| crystal | space group | functional | hole mass (harmonic mean over directions) [m_e] |
|---|---|---|---|
| LiLaPtSn | F-43m | rMS-RPBEl | 0.260 |